Simulation summary

| Formula | System | Method | Remark | Result |
|---|---|---|---|---|
| splitting of chemisorbed AlHI into adsorbed AlH and an iodine adatom on Al-terminated Ni2Al3(10-11) | - | r²SCAN+rVV10//rev-vdW-DF2 | the same calculation in rev-vdW-DF2 missed its lab check; the saddle has no imaginary mode on a rigid slab | barrier height from the adsorbed reactant to the transition state 0.25 eV |
| conversion of adsorbed CH3CH2OH to adsorbed CH3CHOH plus adsorbed hydrogen on Ru(0001) covered beforehand by 0.6 p-cymene per nm² | 1.59 nm² cell, cymene: p-cymene | optB88-vdW//rev-vdW-DF2 | the same calculation in rev-vdW-DF2 missed its lab check on clean surfaces' barriers | barrier height from the adsorbed reactant to the transition state 0.76 eV; reverse activation energy relative to the separately adsorbed products 0.82 eV |